Q: What does r2SCAN+rVV10 give for TlBr5 in Cm?
A: The average Bader charge of Tl is 0.74 e and the average Bader charge of Br is -0.15 e.